Computed values

formula & case & theory & remark & core-level shift of C 1s, referenced to C bonded to 3 H and N in isolated Hf(NEtMe)4, mean of 4 such atoms [eV] & ΔBE_initial(C 1s) vs. C bonded to 3 H and N in gas-phase Hf(NEtMe)4, 4-atom mean [eV] & ΔEFS for C 1s relative to C bonded to 3 H and N in gaseous Hf(NEtMe)4, mean of 4 such atoms [eV] \\
\hline
a-InGaZnO₄ (6.9 OH/nm²) & C atom (in C6H17HfN2O; bonded to 3 H and N; C-N 1.47 Å) of the adsorbed product of the step O-Hf(NEtMe)3* + H2O → O-Hf(NEtMe)2(OH)* + HNEtMe (earlier: Hf(NEtMe)4 binds at O-H and loses NEtMe as HNEtMe), surface coverage 0.86 nm⁻² & r2SCAN ΔSCF on r2SCAN+rVV10 geometries & not checked against measurements; one small patch, and a learned potential made the glass; the surface is metastable, as it has a lower form; the product may have lower forms & -0.79 & 0.06 & -0.85 \\